Simulation summary

compound  space group  case  functional  average transverse strain [%]
MoReS3Se  No. 156  +3% uniaxial deformation along [1-100]  PBE+D3(BJ)  -0.667